{"formula": "TaNbCrMn", "sg": "P4mm", "xc": "r2SCAN meta-GGA", "magnon bandwidth [meV]": 633}
{"formula": "Ti6Fe5Ir", "sg": "Cmmm, No. 65", "xc": "r2SCAN meta-GGA", "magnon bandwidth [meV]": 506}